Calculated properties

compound; case; theory; remark; DSS [MHz]; magnitude of the spin-spin contribution to the fine-structure parameter E [MHz]
4H-SiC; scandium-on-silicon substitution next to a magnesium-on-silicon substitution, 4H polytype, charge 0, spin 3/2, on the hexagonal site of Si and the quasi-cubic site of Si, about Cs symmetry; r2SCAN on HSE06 geometries; "such values missed their lab check; the ground state is unsure; not corrected for spin contamination; values under 150 MHz may be the supercell's"; -314; 86